monoclinic ZrO2 (P21/c), C on O's site next to Si on Zr's site, charge -1, spin 1/2, on the O site with 4 Zr at a mean 2.21 Å, about C1 symmetry, nucleus: Zr with 6 O at 2.03 to 2.35 Å and 1 C at 2.35 Å, 2.35 Å from the atom with the most spin / DFT-HSE06 (remark: this charge is never the stable one; the isotropic part lacks core polarization) / axial ⁹¹Zr hyperfine coupling b (A∥ = a + 2b): -3.52 MHz